## α-cristobalite SiO2(101) surface with 4.9 single silanol groups per nm², band of the Si-O stretch of OH bonded to Si (mixed with the bend of OH bonded to Si; motion of the slab's own bonds; the lower in wavenumber of 2 such; one mode per cell) at the reacting site after the step O-H* + HfCp2Cl2 → O-Hf(C5H5)2Cl* + HCl, cell area 1.6 nm²
PBEsol results
remark: the product may have lower forms
average length of the stretching bonds: 1.634 Å